Simulation summary

| crystal | space group | theory | remark | result |
|---|---|---|---|---|
| Na2ThSb2 | P-3m1 | DFT-HSE06 | doubtful | hole mass (harmonic mean over directions) 0.324 m_e |
| NiZn7Pt | Fmm2, #42 | MACE-MPA-0 (machine-learned potential) | - | lowest optical phonon at the zone centre (negative if imaginary) 81.54 cm⁻¹ |